Co2Pt5Pd3Si5 in R3m / DFT-r2SCAN / computed Eg: 0.00 eV
LaFI2 in R3m / vdW-DF3-opt1 / computed Eg: 2.69 eV